Calculated properties

Q: What does PET-OMat-S (machine-learned potential) give for La substituting for Mo (La_Mo) in A15 Mo3Si (1/24 substitution)?
A: The substitutional energy is 3.77 eV.

Task: estimate the GGA-PBEsol result for the HgPd (110) surface (space group P2_13) (11.0 Å thick film).
Answer: density of states within about 0.2 eV of the Fermi energy 0.371 states/eV per atom

Q: What does HSEsol give for ZnNaAsO4 (space group I-4)?
A: The calculated band gap Eg is 4.80 eV.

Task: estimate the GGA-PBEsol result for AlAg2BS4 (space group C2) (remark: doubtful: it relaxed to a cell whose proportions differ from the given one's by over 8%).
Answer: electron effective mass 0.23 mₑ

Task: estimate the GGA-PBEsol result for Ir3MoZr4 (space group I4/mmm).
Answer: density of states within about 0.4 eV of the Fermi energy 0.493 states/eV per atom

Task: estimate the N12-SX result for a neutral Ag monovacancy (V_Ag) in Al3AgNi (space group P3m1) (45 atoms per supercell).
Answer: density of states within about 0.4 eV of the Fermi energy 0.172 states/eV per atom

Task: estimate the HSE result for a neutral Li-on-Sb antisite (Li_Sb) in LiK2Sb (space group Cmcm) (32 atoms per supercell, pure elements as reference) (remark: doubtful: it includes the strain energy of another functional's geometry).
Answer: formation enthalpy 3.76 eV

Q: What does rSCAN give for As substituting for Se (site 4 of 4) in ZrSSe (space group P3m1) (25% As)?
A: The calculated energy separation between the highest filled and lowest empty states is 0.000 eV.

Task: estimate the r²SCAN result for the (110) surface of Pt5Ag (space group P4/mmm) (3.9 Å film).
Answer: density of states within about 0.2 eV of the Fermi energy 1.339 states/eV per atom

Task: estimate the MS-PBEl result for Rh8Cr (space group I4/mmm).
Answer: density of states within about 0.4 eV of the Fermi energy 1.016 states/eV per atom

Q: What does r²SCAN+SOC give for ZnZr2N (space group R-3m) (remark: doubtful: it includes the strain energy of another functional's geometry)?
A: The E_form is -1.09 eV atom⁻¹.

Q: What does r²SCAN give for the GaIn4AsSb4 (100) surface (space group I-4m2) (9.0 Å thick film)?
A: The IP is 4.75 eV.